First-principles data

Formula; Space group; System; Functional; Remark; Result
decomposition of Si3H8* to SiH3SiH2SiH2* + H* over silicon-terminated Mo3Si(110) with preadsorbed fluorine (14.8 atoms/nm²); -; 1.35 nm² cell; r2SCAN+rVV10//rev-vdW-DF2; "the same calculation in rev-vdW-DF2 missed its lab check on clean surfaces' barriers; the layer has a lower arrangement that the search missed; the surface itself rearranges; counts from the reactant's rearranged layer; the top may be too high, as its layer is in a higher form than the reactant's; may include a further rebuilding of the surface; it binds differently on the clean surface"; transition-state energy relative to that on the clean surface, both referenced to the gas phase 2.04 eV
Al3GaP4; P-43m; arsenic at the phosphorus position, an ordered alloy, with the pure elements as reservoirs; hybrid DFT (HSE06); not checked against measurements; "formation energy with the Fermi level at midgap 0.26 eV; preferred defect charge q with the electron chemical potential at mid-gap 0.00 e; charge-state 0 formation energy (E_F at the VB maximum) 0.26 eV"